DFT results

With r2SCAN+rVV10, we obtain for NiGaSbS4 [R-3m] an E_f of -0.51 eV/atom.